At the PBEsol on HSE06 geometries level, a titanium atom occupying a hafnium lattice site next to an oxygen-site vacancy (Ti_Hf–V_O) in hafnium dioxide in Pca2_1, No. 29 (charge -2, spin 1, on the O site with 4 Hf at a mean 2.18 Å, about C1 symmetry, nucleus: O with 3 Hf at 2.03 to 2.13 Å, 3.18 Å from the atom with the most spin) (remark: the electron may be partly the host's own) shows a ¹⁷O hyperfine coupling (A_xx + A_yy + A_zz)/3 of -3.69 MHz, an electron–nuclear dipolar coupling constant T for ¹⁷O (A∥ = A_iso + 2T) of -0.96 MHz, a ¹⁷O quadrupolar coupling constant C_Q of 1.31 MHz and a ∫(ρ↑ − ρ↓) dV over the atom's Voronoi cell of 0.024 electrons.
At the r2SCAN on HSE06 geometries level, a fluorine atom occupying an oxygen lattice site next to a silicon-on-hafnium antisite defect (F_O–Si_Hf) in zircon-type hafnium orthosilicate (charge +2, spin 1/2, about C1 symmetry, nucleus: O with 1 Si at 1.57 Å and 1 Hf at 2.06 Å, 2.55 Å from the atom with the most spin) (remark: in a test radical the isotropic part was over 25% off the all-electron value) shows a ¹⁷O hyperfine coupling (A_xx + A_yy + A_zz)/3 of -21.6 MHz and an electron–nuclear dipolar coupling constant T for ¹⁷O (A∥ = A_iso + 2T) of -21.1 MHz.
According to r2SCAN on HSE06 geometries, a calcium atom occupying an aluminum lattice site next to a gallium atom occupying an aluminum lattice site (Ca_Al–Ga_Al) in α-aluminium oxide (charge 0, spin 1/2, about C1 symmetry, nucleus: O with 2 Al at 1.87 to 1.93 Å, 1 Ga at 1.93 Å and 1 Ca at 2.15 Å, 2.18 Å from the atom with the most spin) (remark: in a test radical the isotropic part was over 25% off the all-electron value) has a ¹⁷O hyperfine coupling (A_xx + A_yy + A_zz)/3 of -71.6 MHz and an electron–nuclear dipolar coupling constant T for ¹⁷O (A∥ = A_iso + 2T) of -58.6 MHz.
At the PBEsol on HSE06 geometries level, In on Ga's site next to a vacancy of Ga in β-Ga2O3 in C2/m (charge -2, spin 1/2, on the Ga site with 4 O at a mean 1.84 Å and the Ga site with 6 O at a mean 2.00 Å, about Cs symmetry, nucleus: O with 2 Ga at 1.97 to 1.98 Å, with the most spin) shows a ¹⁷O hyperfine coupling (A_xx + A_yy + A_zz)/3 of -26.2 MHz, an electron–nuclear dipolar coupling constant T for ¹⁷O (A∥ = A_iso + 2T) of -108 MHz, a ¹⁷O quadrupolar coupling constant C_Q of -10.6 MHz and a ∫(ρ↑ − ρ↓) dV over the atom's Voronoi cell of 0.749 electrons.